Simulation summary

ZrNbBi (I4/mmm) by DFT (r2SCAN) => electrons per atom (filled shells, Zr 4d) 3.2, band centre from the Fermi level (filled shells, Zr 4d) -2.05 eV, electrons per atom (filled shells, Nb 4d) 4.3, band centre from the Fermi level (filled shells, Nb 4d) -1.91 eV, electrons per atom (filled shells, Bi 6s) 1.5, band centre from the Fermi level (filled shells, Bi 6s) -12.00 eV
triclinic TlV4O10 (No. 2) by r2SCAN+U => mean Bader charge (Tl) 0.89 e, mean Bader charge (V) 2.28 e, mean Bader charge (O) -1.00 e
trigonal U2H2IBr3 (No. 156) by r2SCAN+rVV10 => electron mass (in the ab plane) 1.2 m_e, electron mass (along c) 39 m_e
monoclinic C14H12Br2HgN2O4 (No. 15) by r2SCAN+rVV10 => electrons per atom (filled shells, N 2p) 3.6, band centre from the valence band top (filled shells, N 2p) -3.87 eV, electrons per atom (filled shells, H 1s) 0.7, band centre from the valence band top (filled shells, H 1s) -5.36 eV, electrons per atom (filled shells, Hg 5d) 9.9, band centre from the valence band top (filled shells, Hg 5d) -5.12 eV
C12H16CdK2N12O16 (C2/m) by r2SCAN+rVV10 => distance to the next valence band 0.01 eV
tetragonal PaGeSe (No. 139) by DFT (r2SCAN) => volume 22 Å³ per atom
tetragonal V2CrIr2CuAl2 (No. 115) by r2SCAN + SOC => magnetic anisotropy constant -2.83 MJ/m³, magnetic anisotropy energy -0.62 meV per magnetic atom
orthorhombic CoNiAs (No. 62) by DFT (r2SCAN) => reflectance (450 nm) 46 %, reflectance (550 nm) 55 %, reflectance (633 nm) 55 %, reflectance (650 nm) 55 %
triclinic C26H32Cl2MnN4O2 (No. 2) by hybrid DFT (HSE06) => calculated least direct gap 4.01 eV
CsHgPuSe3 (Cmcm) by r2SCAN+rVV10 => electron mass (along c) 2.1 m_e, electron mass (along a) 7.0 m_e
Cs2OSeCl4 (Cmcm) by r2SCAN+rVV10 => distance to the next valence band 0.00 eV
monoclinic NaHf2Te4 (No. 10) by r2SCAN+rVV10 => nearest neighbours (Hf–Te) 2.88 Å, nearest neighbours (Na–Te) 3.13 Å
rhombohedral La4N3 (No. 166) by r2SCAN+rVV10 => shear modulus 24.3 GPa, Young's modulus 65.5 GPa, Poisson ratio 0.35, density 6.52 g/cm³, hydrostatic bulk modulus 72.1 GPa, universal anisotropy index 4.3
tetragonal PuTc2Ge2C (No. 123) by DFT (r2SCAN) => site moments (Pu) 4.76 μB, site moments (Tc) 0.07 μB, site moments (Ge) -0.04 μB, site moments (C) -0.05 μB
tetragonal Tl2AgCuCl4 (No. 121) by r2SCAN+rVV10 => distance to the next valence band 0.01 eV
9R-BaIrO3 (No. 166) by DFT (r2SCAN) => mean Bader charge (Ba) 1.64 e, mean Bader charge (Ir) 1.66 e, mean Bader charge (O) -1.10 e